{"compound": "Au3Ag2Sn", "space_group": "C2/m", "system": "ε_biax = -2.4% in the (001) plane", "method": "GGA-PBEsol", "density of states within about 0.2 eV of the Fermi level [states/eV per atom]": 0.213, "mean in-plane stress, positive in tension [GPa]": -6.339}